Simulation summary

- Au5Cd8 (I-43m), (100) surface: r2SCAN work function 4.3 eV
- hexagonal Y6Ni2Cu (P-62m): r2SCAN+rVV10 (remark: with most of the surface rearranged) mean surface energy of the equilibrium shape 1.22 J/m², share of the equilibrium shape on its main form of face 35 %, flatness of the equilibrium shape 1.05, elongation of the equilibrium shape 1, sphericity of the equilibrium shape 0.97, formation energy of a 5 nm particle 0.073 eV per atom
- calcium ferrite-type NaRh2O4: r2SCAN energy of formation -1.2 eV per atom
- orthorhombic TlCuHfSe3 (Pnma): r2SCAN+rVV10 bulk modulus 43 GPa
- Y2Se3 (R-3m): r2SCAN+D4 density 4.80 g/cm³, energy above competing phases 82 meV/atom [observed: Y2Se3 (Fddd): density = 5.13 g/cm³]
- tetragonal Ag3SiTe4 (I-42m): r2SCAN+rVV10 volume 30 Å³ per atom
- rhombohedral SbSiTe3 (R-3), neutral Te vacancy: r2SCAN change of the net moment by a vacancy 0.00 μB
- monoclinic Sc5S7 (C2/m): r2SCAN+rVV10 density 3.25 g/cm³, energy above competing phases 40 meV/atom, cohesive energy 5.73 eV/atom, states at Fermi level 0.17 per eV per atom
- trigonal Ba4Ta2O9 (P321): the study of doping limits (r2SCAN, against HSE06's band edges) n-type doping limit below the conduction-band bottom 0.25 eV
- triclinic MnSc8Al7F48 (P-1): r2SCAN energy of formation -4.0 eV per atom
- tetragonal Y4Ni3Bi8 (P-42m): r2SCAN+rVV10 mean energy of a set of vacancies 0.53 eV
- tetragonal RbPt4Si4 (310) surface (I4/m): r2SCAN work function 3.7 eV
- KV4O10 (Cmcm): r2SCAN (remark: the magnetic order is undecided) net moment 0.0 μB per atom
- monoclinic Bi10Mo3O24 (C2), Br-for-O substitution: the study of a defect in HSE06 (with r2SCAN's lattice and size correction) defect's donor level by HSE06, below the conduction-band bottom 1.56 eV, defect's acceptor level by HSE06, above the valence-band top 3.00 eV, defect's deepest level by HSE06, from the nearer band edge 1.56 eV
- orthorhombic PuMnAl2 (Cmcm): r2SCAN net moment 0.7 μB per atom
- L-SbOF (Pnma): derived from HSE06+D3, and from the study of self-trapping (r2SCAN+rVV10, with the carrier's self-interaction removed), with any spin-orbit correction calculated band gap, with any spin-orbit shift, less the depth of the self-trapped hole's level 2.92 eV
- alpha-ferric oxide, neutral Fe vacancy: r2SCAN+U change of the net moment by a vacancy 2 μB
- brookite TiO2 (Pbca), start: r²SCAN: GW (G0W0 from r2SCAN) calculated band gap 4.0 eV [observed: band gap = 3.2 eV (brookite, approximate)]
- tetragonal Zr2Al (332) surface (I4/mcm): r2SCAN surface energy 1.9 J/m²
- beta-dicalcium silicate (P2_1/c): a calculation of Eu²⁺'s light (r2SCAN+U ΔSCF and a learned potential's force constants) width of Eu²⁺'s emission band at 300 K 437 meV
- MoOsBe (Ima2): r2SCAN elongation of the equilibrium shape 1, flatness of the equilibrium shape 1.01, mean surface energy of the equilibrium shape 3.31 J/m², formation energy of a 5 nm particle 0.073 eV per atom, sphericity of the equilibrium shape 0.97
- cubic Ag3AsSe4 (100) surface (P-43m): RPBE (remark: relaxed again to a volume 8% larger than its try's) adsorption energy of H by RPBE 0.02 eV, adsorption energy of Cl by RPBE 0.45 eV, adsorption energy of H less that of Cl by RPBE -0.43 eV
- hexagonal Sc2Al (P6_3/mmc): r2SCAN shear modulus 52 GPa, Young's modulus 125 GPa
- tetragonal MgBeSn2P4 (I-4): HSE06 volume 22 Å³ per atom
- Ca3In2O6 (Pmc21), Cu on In's site: r2SCAN, against HSE06's band edges defect's donor level, below the conduction-band bottom 3.08 eV, defect's acceptor level, above the valence-band top 1.85 eV, defect's deepest level, from the nearer band edge 1.85 eV
- rhombohedral BiGaO3 (R3c): HSE06 calculated least direct gap 4.57 eV, density 8.89 g/cm³, energy above competing phases 74 meV/atom
- orthorhombic Sc3Ni2Si3 (Cmcm): PBEsol mean energy of a set of vacancies 2.11 eV
- tetragonal Y4HfN5 (I4): r2SCAN energy of formation -2.0 eV per atom
- tetragonal Sc5P4Se (I4/m): r2SCAN surface energy of the lowest termination of the easiest face 0.75 J/m², work function of the lowest termination of the easiest face 3.78 eV
- hexagonal Ba3(BO3)As (P6_3/mmc): r2SCAN energy of formation -2.5 eV per atom
- ZrPtGe2 (P4/nmm), (111) surface: r2SCAN work function 4.3 eV
- Cr3S4-type FeTi2S4: r2SCAN (remark: with most of the surface rearranged) elongation of the equilibrium shape 1.08, flatness of the equilibrium shape 1.16, share of the equilibrium shape on its main form of face 53.8 %, mean surface energy of the equilibrium shape 0.52 J/m², formation energy of a 5 nm particle -1.251 eV per atom, sphericity of the equilibrium shape 0.84